Computed values

Calculations on NbN [I4₁md, tetragonal] ((001) in-plane biaxial strain of +1.2%) with PBEsol (remark: doubtful) yield an average high-frequency dielectric constant of 25.98 and a direction-averaged n(0) of 5.097. Calculations on Nb₂TiBaO₈ [P3̄m1, trigonal] with r2SCAN yield an average high-frequency dielectric constant of 3.879, a direction-averaged n(0) of 1.970 and a birefringence Δn (ne − no) of -0.065. With LDA, we obtain for RhRb₂CsF₆ [R3̄, rhombohedral] an average high-frequency dielectric constant of 2.539, a direction-averaged n(0) of 1.594 and a birefringence Δn (ne − no) of 0.003. Calculations on CdZn₂BeSeTe₃ [Pm, monoclinic] with PBEsol (remark: doubtful) yield an average high-frequency dielectric constant of 8.389 and a direction-averaged n(0) of 2.896. Calculations on Be₂SrP₂ [I4/mmm, tetragonal] with SOGGA11 (remark: doubtful) yield an average high-frequency dielectric constant of 8.972 and a direction-averaged n(0) of 2.995. Calculations on Ti4Pt4In2BiSb [I-4] (+4.5% uniaxial strain along [110]) with r2SCAN (remark: doubtful) yield an average high-frequency dielectric constant of 20.97 and a direction-averaged n(0) of 4.579. With r²SCAN+D4, we obtain for Na2LiAg3C6 [R32] an average high-frequency dielectric constant of 3.578, a direction-averaged n(0) of 1.892 and a birefringence Δn (ne − no) of 0.465. Calculations on Ag2SiSe3 [P21/c] with PBEsol (remark: doubtful) yield an average high-frequency dielectric constant of 9.131 and a direction-averaged n(0) of 3.022.